Within r2SCAN meta-GGA, a Zn atom (bonded to 3 O; to 4 O without the defect; 2.06 Å from the defect) at an O vacancy (charge 0; the missing O was bonded to 3 Zn; nearest metals Zn at 1.6 Å, Zn at 1.7 Å, Zn at 2.1 Å, Zn at 3.0 Å and Zn at 3.0 Å) in In-Ga-Zn oxide (amorphous, 1:1:4 metal atomic ratio) (remark: not checked against measurements; a learned potential made the glass; with the core hole its sign may differ) is found to have an initial-state zinc 1s core-electron binding energy minus its mean value in the film without defects of 0.60 eV and an initial-state chemical shift of the Zn 1s XPS binding energy from the same atom's defect-free value of 1.01 eV.

Within r2SCAN meta-GGA, a Zn atom (bonded to 5 O; to 6 O without the defect; 2.47 Å from the defect) at an O vacancy (charge +2; the missing O was bonded to 2 In and 2 Zn; nearest metals In at 2.2 Å, Zn at 2.5 Å, Zn at 2.5 Å, Zn at 2.9 Å and Zn at 3.2 Å) in In-Ga-Zn oxide (amorphous, 5:1:6 metal atomic ratio) (remark: not checked against measurements; a learned potential made the glass; includes a lasting rearrangement of the glass; without the cell's charged background, about 0.2 eV higher per unit of positive charge; with the core hole its sign may differ) is found to have an initial-state zinc 1s core-electron binding energy minus its mean value in the film without defects of -0.14 eV and an initial-state chemical shift of the Zn 1s XPS binding energy from the same atom's defect-free value of 0.10 eV.